Calculated properties

At the HSE06 hybrid DFT level, Fe on Pb's site in rock-salt PbSe in Fm-3m shows a distance from the Fe atom to its nearest neighbour, Se (charge 0) of 2.57 Å and a displacement of the Fe atom from the lattice site (charge 0) of 0.49 Å.